Simulation summary

Crystal  Symmetry  System  Method  Computed energy band gap [eV]
LaAgSeSO$_{8}$  #156  -  HSE  4.57
Ge$_{2}$S$_{2}$SeTe  #6  under biaxial strain of +0.5% in the (100) plane  HSE06+D3(BJ)  0.00
Mg$_{3}$La$_{3}$Pt$_{2}$Pd intermetallic  #189  biaxially strained by +1% in the (0001) plane, cell otherwise fixed  MS1  0.00
ZrTaW$_{2}$C$_{4}$ (zirconium tantalum tungsten carbide)  #12  P = 4.5 GPa  HSE  0.00